DFT results

According to LAK on r²SCAN geometries, a metal with a share of the trapped electrons at interstitial H (charge -1; with two electrons trapped on metals) in amorphous InGaZnO4 of low density (4.75 g/cm³) (remark: such values missed their lab check, which had only other elements; a learned potential made the glass; some sites may ionize in a larger cell; some sites include a lasting rearrangement of the glass; most sites are probably less stable than at charge +1) has a site-averaged magnitude of C_Q for ¹¹⁵In coordinated to 4 O (6 sites) of 284 MHz and a site-averaged magnitude of C_Q for ¹¹⁵In coordinated to 5 O (3 sites) of 243 MHz.
At the LAK on r²SCAN geometries level, the nearest metal to an H on metal at an O vacancy holding one H (charge +1) in amorphous InGaO_x (In/Ga = 2/1) (remark: such values missed their lab check, which had only other elements; a learned potential made the glass; some sites include a lasting rearrangement of the glass) shows an average magnitude of C_Q = e²qQ/h for ¹¹⁵In over 4 sites where the species is In of 212 MHz, a minimum magnitude of the ¹¹⁵In quadrupolar coupling constant C_Q over 4 In sites of 110 MHz, a maximum magnitude of the ¹¹⁵In quadrupolar coupling constant C_Q over 4 In sites of 287 MHz and a variability (1 SD) in the magnitude of the ¹¹⁵In QCC (C_Q) across 4 In-occupied sites of 77 MHz.